DFT results

one sulfur atom incorporated in MnP-type RhSi at the rhodium lattice site 0.8 Å below the (011) surface terminated by silicon, b < a < c setting, S relaxes off-site by RPBE on rescaled rev-vdW-DF2 geometries (remark: the same calculation in rev-vdW-DF2 missed its lab check on pure metals) -> energy to replace one rhodium atom with sulfur, using gaseous H$_{2}$S minus H$_{2}$ as the source and solid rhodium as the sink 1.79 eV, segregation energy ΔE$_{seg}$ referenced to a like site 3.3 Å beneath the surface (negative values favour this site) -1.40 eV
one phosphorus atom incorporated on the nickel sublattice of NiSi at 1.6 Å below the Ni/Si-terminated (010) face, b < a < c setting, P relaxes off-site by rev-vdW-DF2 (remark: this method missed its lab check on pure metals; a host atom moved far off its site; metastable, as the impurity lies over 1 eV lower away from the site) -> incorporation energy of P in place of Ni (P supplied by gaseous PH$_{3}$ minus 3/2 H$_{2}$, removed atom added to the ferromagnetic Ni crystal) 1.51 eV, segregation energy ΔE$_{seg}$ referenced to a like site 5.0 Å beneath the surface (negative values favour this site) -1.09 eV